DFT results

compound, symmetry, case, theory, remark, result
gas-phase protolysis Rh(CH2CHCH2)3 + CH3C(O)OH → Rh(CH2CHCH2)2(CH3C(O)O) + CH3CHCH2, -, -, transition-state theory with Eckart tunneling on ωB97M-V//ωB97X-D3(BJ), "this method missed its lab check on rates; part of the path wasn't followed, so the barrier may be higher", "log10 of the reaction probability per collision (100 °C, high-pressure limit) -12.8; log10 of the reaction probability per collision (200 °C, high-pressure limit) -11.5; log10 of the reaction probability per collision (300 °C, high-pressure limit) -10.6; log10 of the reaction probability per collision (400 °C, high-pressure limit) -9.9"
"GaN:Ca,Sn (16.7 and 16.7 cat%, respectively), layered hexagonal structure with the layers fixed flat", -, "fully relaxed Ga32Ca8Sn8N48 supercell, one special quasi-random structure", HSE06 on r²SCAN+rVV10 geometries, not checked against measurements, highest filled level relative to the wurtzite phase's (aligned at the anions) 0.07 eV; lowest empty level relative to the wurtzite phase's (aligned at the anions) 0.06 eV
S vacancy with added F near the interface of amorphous HfO2 on monolayer WS2, -, 1.5 Å from interface 1 in monolayer WS2, HISS, one site in one model; the same calculation in HSE06 missed its lab check, transition level above valence band of monolayer WS2 (+1/0) 1.14 eV
Ru(chd)(CO)3 adsorbed on Ru(10-15) precovered with 11.8 H per nm², -, "1.69 nm² cell, chd: 1,3-cyclohexadiene", optB88-vdW//rev-vdW-DF2, the same calculation in rev-vdW-DF2 missed its lab check on clean surfaces; an adsorbed state may be short-lived; it may split as it lands; it binds differently on the clean surface, change in adsorption energy from the clean surface (positive if weaker) 2.15 eV
amorphous In-Ga oxide (In:Ga = 1:2), -, "O atom (bonded to 1 In and 2 Ga; 2.94 Å from the defect) at an O vacancy holding one H (charge -1; as H on metal; the missing O was bonded to 1 In and 2 Ga; nearest metals Ga at 1.5 Å, In at 1.6 Å, Ga at 2.3 Å, Ga at 3.3 Å and In at 3.4 Å)", r2SCAN, "not checked against measurements; a learned potential made the glass; metals trap two of the electrons, and in HSE06 such forms are almost never as stable as charge +1; without the cell's charged background, about 0.2 eV higher per unit of positive charge; with the core hole its sign may differ", initial-state O 1s binding-energy shift (relative to its element's mean in the defect-free film) 0.74 eV; initial-state O 1s binding-energy shift (relative to the same atom without the defect) 0.19 eV
cubic Y2O3, Ia-3, "interstitial Ca, in the lowest form on its migration path", r2SCAN, not checked against measurements, "lowest principal value of the elastic dipole (positive if it expands the crystal) (charge +2, Fermi level at the valence band top) 9.1 eV; middle principal value of the elastic dipole (positive if it expands the crystal) (charge +2, Fermi level at the valence band top) 9.1 eV; highest principal value of the elastic dipole (positive if it expands the crystal) (charge +2, Fermi level at the valence band top) 11.2 eV"
zinc blende gallium phosphide, #216, "Sn-on-P substitution (SnP), charge 0, spin 1/2, about C1 symmetry, nucleus: P with 4 Ga at 2.34 to 2.37 Å, 3.91 Å from the atom with the most spin", PBEsol on HSE06 geometries, the isotropic part lacks core polarization; in a test radical the isotropic part was over 25% off the all-electron value, isotropic ³¹P hyperfine coupling a 35.1 MHz; axial ³¹P hyperfine coupling b (A∥ = a + 2b) 20.9 MHz
4H-silicon carbide, #186, "Ga–F defect pair (Ga(Si)–F(i)), lowest-energy configuration for each charge state", r2SCAN, not checked against measurements, lowest principal value of the elastic dipole (positive if it expands the crystal) (charge 0) 11.4 eV; middle principal value of the elastic dipole (positive if it expands the crystal) (charge 0) 14.1 eV; highest principal value of the elastic dipole (positive if it expands the crystal) (charge 0) 35.1 eV
zinc blende gallium arsenide, -, "O–Si defect pair (OAs–SiGa), lowest-energy configuration for each charge state", r2SCAN, -, transition level above valence band (+2/0) 0.34 eV; pressure coefficient of the transition level's height above the valence band (+2/0) -62 meV/GPa; pressure coefficient of the transition level's depth below the conduction band (+2/0) 172 meV/GPa
the aqueous cleavage of the Ge-Si bond of GeH2(SiH3)-SiH3 (a cluster model of SiGe) by OH⁻, -, "1 further explicit water, etchant at 1 mol/L, direct path with no adduct", ωB97M-V/SMD//B3LYP-D4, this method missed its lab check; the change with temperature is unreliable; with so few waters the barrier may be far off; ωB97M-V's barriers for Ge and SiGe are far above those from measured etch rates, "Gibbs energy barrier at 80 °C (largest rise from the reactants or any minimum reached first) 104.1 kJ/mol; log10 of the Eyring rate per bond in s⁻¹ (80 °C, 1 mol/L of etchant) -2.5"
YCoSi2, Cmcm, -, RPBE + Boltzmann transport, the same calculation in r2SCAN missed its lab check, "electron mean free path at 295 K, as ρλ over the phonon-limited resistivity (along a) 5.03 nm; electron mean free path at 295 K, as ρλ over the phonon-limited resistivity (along b) 4.13 nm; electron mean free path at 295 K, as ρλ over the phonon-limited resistivity (along c) 5.07 nm; current-weighted electron mean free path at 295 K (along a) 5.59 nm; current-weighted electron mean free path at 295 K (along b) 4.34 nm; current-weighted electron mean free path at 295 K (along c) 5.51 nm"
amorphous In-Ga-Zn oxide (In:Ga:Zn = 1:1:2), -, "O atom (bonded to 1 In, 1 Ga and 2 Zn at 1.84 to 2.26 Å), defect-free, quenched sample 8", r²SCAN with semicore states, such values missed their lab check; a learned potential made the glass, quadrupole coupling C_Q of ¹⁷O -1.64 MHz
amorphous SiO2 on an amorphous InGaZnO4 substrate (structural model 2), -, Si atom (bonded to 4 O at 1.60 to 1.80 Å; 3.3 Å from the defect's centre; 1.6 Å into the amorphous SiO2 from the interface) at an O vacancy with added H (charge +3; 0.3 Å into the amorphous InGaZnO4 from the interface) in a stack, r²SCAN ΔSCF on HSE06 geometries, atoms' shifts narrowly missed their lab check; one small model of the interface; includes a wider rearrangement of the stack; atoms move off their sites; the passivant doesn't stay bonded at the defect; the frozen core made Si's shifts 12% too large in test molecules, core-level Si 2p binding-energy shift (relative to the same atom without the defect) 1.54 eV
polar orthorhombic (Pca21) Hf0.5Zr0.5O2 with Ga on 6.25% of the cation sites and P on 6.25% of the cation sites, -, "stress-free, one quasi-random Hf14Zr14Ga2P2O64 cell, single domain, axis 1 the long one and 3 along the polarization as counted from fluorite", LDA, not checked against measurements; functionals disagree widely, piezoelectric constant e33 -0.78 C/m²
hafnium nitride (HfN), #225, "Pd diffusion by exchange with a vacancy, N-site substitutional–vacancy pair, vacancy also on the N site", r2SCAN, -, Bader charge of Pd (in the lowest state) -1.73 e; magnetic moment of Pd (in the lowest state) 0 μB; relaxation volume (in the lowest state) 14.9 Å³; shortest Pd-Hf distance (in the lowest state) 2.46 Å
the reaction BH3* + F* → BH2* + HF* on Ir(211) precovered with 12.8 F per nm², -, 1.09 nm² cell, r²SCAN+rVV10//rev-vdW-DF2, "the same calculation in rev-vdW-DF2 missed its lab check on clean surfaces' barriers; the layer rearranges into a higher form than its reference, and a lower one may exist", activation barrier from the separately adsorbed reactants 0.25 eV